Simulation summary

## zinc-blende aluminum monophosphide
PBEsol results
calculated smallest direct gap: 2.986 eV
experiment: smallest direct gap 3.56 eV (300 K)

## CO₂ (carbon dioxide) (P6₂22, No. 180), 9 GPa
HSE06 results
calculated band gap: 8.8 eV

## Cs2 O3 Pb1 (Cmc2₁, No. 36), 2 GPa
PBEsol results
lowest optical phonon at the zone centre (negative if imaginary): 44.21 cm⁻¹
mean electronic relative permittivity: 4.148
long-wavelength refractive index (mean over directions): 2.037

## ordered Ge₀.₁₂₅Si₀.₈₇₅C (P3m1, No. 156), uniaxial strain ε = -0.75% along [0001]
PBE results
volume: 11 Å³/atom

## Na4LiBr5 (I4/mmm)
PET-MAD-S 1.6 (machine-learned potential) results
volume: 25 Å³/atom

## ordered Ge₀.₅Sn₀.₅O₂ (Cmmm, No. 65)
GW (G₀W₀@PBE) results
calculated smallest direct gap: 2.504 eV

## Al1 La2 O6 Sc1 (P4/mmm, No. 123)
PBEsol results
elastic constant C13: 99.39 GPa
elastic constant C33: 367.9 GPa
elastic constant C44: 30.14 GPa

## Al1 C3 Ru1 Ti5 (R3m, No. 160), uniaxial strain ε = +3% along [0001]
PBE results
calculated band gap: 0.0 eV